DFT results

crystal  space group  case  theory  result  experiment
Zr2CN  C2/m  +2.4% biaxial strain in the (001) plane  GGA-PBE  cell parameter a 11.18 Å; unit-cell parameter b 3.372 Å; lattice constant c 5.637 Å; ρ 6.620 g/cm^3; mean nearest-neighbour distance 2.316 Å; minimum first-shell coordination distance d_min of Zr 2.314 Å  -
tetragonal FePt₃  P4/mmm  uniaxial strain ε = +0.8% along [001]  GGA-PBEsol  cell parameter a 3.855 Å; lattice constant c 3.856 Å; ρ 18.58 g/cm^3; mean nearest-neighbour distance 2.726 Å; minimum first-shell coordination distance d_min of Pt 2.726 Å; distance from Pt to its farthest first-shell neighbor 2.726 Å  unstrained FePt3 (isoferroplatinum, Pm-3m): density 18.42 g/cm³ (calculated from X-ray cell)